Calculated properties

[LDA] BeHg2Te3 in P3m1: E_form = -0.15 eV atom⁻¹
[BLYP] intermetallic TiW4 in I4/m (remark: doubtful: it includes the strain energy of another functional's geometry): E_form = -0.07 eV atom⁻¹